r2SCAN gives MnPt3Al [C2/c] a density of states at the Fermi level with spin-orbit coupling of 0.34 per eV per atom and an E_coh (SOC) of 5.20 eV atom⁻¹.
r2SCAN+U gives Pu3HfO7 [Cmcm] a cell volume per atom of 14.3 Å³ per atom.